crystal & system & theory & remark & result \\
\hline
N_O defect in amorphous InGaZnO4 & at an O site originally bonded to In at 2.06 Å, Zn at 2.16 Å, In at 2.21 Å, In at 2.24 Å, Fermi level at the conduction band minimum, against ½N2 and ½O2 & DD-PBE0 & a learned potential made the glass; not checked against measurements, and a related check on crystals missed; one site in one model & defect formation energy, q = +1 6.84 eV \\
amorphous SiO2 with 4.1 OH/nm² & reaction [C2H3O2]* + Hf(NO3)4 → NO3* + [C2H3O2]Hf(NO3)3 at a full inhibitor layer of acetic acid (bound by AcOH + OH* → C2H3O2* + H2O; 3.4 per nm²), less one molecule per cell,, 1.45 nm² slab cell, gas phase at 10 Pa & transition-state theory on ωB97M-V//r2SCAN+rVV10 & not checked against measurements; one patch of a glass that a learned potential made; the slab has a lower form; with estimated vibrations & log10(k/s⁻¹) from the adsorbed state at 250 °C -6.5 \\